Simulation summary

monoclinic Rb₂Np₂ZrS₆ [#12]
functional: HSE06
calculated bandgap energy: 1.14 eV

cubic K₂CrCl₆ [#225]
functional: r²SCAN+U+rVV10
calculated bandgap energy: 0.00 eV

monoclinic InAl₂CrS₆ [#15]
functional: HSE06
calculated bandgap energy: 2.10 eV

tetragonal TbSb₂O₄Cl [#123]
functional: r2SCAN
remark: 4f levels left out
calculated bandgap energy: 1.20 eV

FeAs2O6 [C2/m]
functional: HSE06
calculated bandgap energy: 2.48 eV

orthorhombic YAuGa₂ [#63]
functional: r2SCAN
calculated bandgap energy: 0.00 eV

monoclinic Sr₂MgIn₂ [#12]
functional: r2SCAN
calculated bandgap energy: 0.00 eV

triclinic C₉H₇FO [#2]
functional: HSE06
calculated bandgap energy: 4.28 eV

triclinic C₁₄H₁₀N₄O₆S [#2]
functional: HSE06
calculated bandgap energy: 2.40 eV

cubic TaCoRuSn [#216]
functional: r2SCAN
calculated bandgap energy: 0.37 eV

tetragonal Ba₂RhO₃F [#129]
functional: r2SCAN
calculated bandgap energy: 0.05 eV

hexagonal Ca₅(O₂)(PO₄)₃ [#176]
functional: r2SCAN
calculated bandgap energy: 0.00 eV

cubic Rb₂LiInBr₆ [#225]
functional: HSE06
calculated bandgap energy: 2.86 eV

BiSe2 [P1]
functional: HSE06
calculated bandgap energy: 1.33 eV

monoclinic ZrSbSe₄ [#12]
functional: r²SCAN+rVV10
calculated bandgap energy: 0.00 eV

tetragonal Ti₃As [#86]
functional: r2SCAN
calculated bandgap energy: 0.00 eV

orthorhombic C₄H₄N₂O₂ [#61]
functional: HSE06
calculated bandgap energy: 6.25 eV

CaZrAs2 [R-3m]
functional: HSE06
calculated bandgap energy: 0.00 eV

tetragonal SrPdSn₂Si [#107]
functional: r2SCAN
calculated bandgap energy: 0.00 eV

orthorhombic Dy₃NS₃ [#62]
functional: r2SCAN
remark: 4f levels left out
calculated bandgap energy: 1.75 eV

triclinic Ti₃BrCl₇ [#1]
functional: HSE06
calculated bandgap energy: 1.53 eV

monoclinic Ag₂GaSn [#11]
functional: r2SCAN
calculated bandgap energy: 0.00 eV

trigonal Pr₂O₂(CN₂) [#164]
functional: GW (G0W0 from r²SCAN)
remark: 4f levels left out
calculated bandgap energy: 5.56 eV

Y2Te5 [Cmcm]
functional: HSE06
calculated bandgap energy: 0.00 eV